DFT results

Compound  Symmetry  Functional  Remark  Energy of mixing from GeHf3O8 and GeSn3O8 in the P-4m2 structure [meV/atom]
tetragonal GeHf$_2$SnO$_8$  P$\bar{4}$m2  DFT-PBEsol  doubtful: the cell and its end members may not have kept one structure  -40.00